BaMgNiGa2 in P4/mmm by DFT (r2SCAN) → barium electric field gradient (Vzz) -3.82 ×10²¹ V/m², barium electric field gradient (EFG) asymmetry parameter 0.00, Ba quadrupolar coupling constant CQ (absolute value) 21.8 MHz, highest Ba NQR frequency 10.9 MHz, magnesium electric field gradient (Vzz) -3.49 ×10²¹ V/m², magnesium electric field gradient (EFG) asymmetry parameter 0.00
MnC4H4O4·4H2O in P-1 by r2SCAN+U+rVV10 → shear modulus G 10.7 GPa, elastic modulus (E) 29.1 GPa, Poisson coefficient 0.37, density 1.98 g/cm³, K 26.2 GPa, universal elastic anisotropy index 10
BeHCl in Cmc2_1 by hybrid DFT (HSE06) → theoretical electronic band gap 6.81 eV
BiSn3Te4 in R-3m by r2SCAN+rVV10 → volume-normalized absorption cross section of a small nanosphere in water (400–700 nm) 8.6 μm²/μm³, volume-normalized absorption cross section of a small nanosphere in water (700–1350 nm) 2.3 μm²/μm³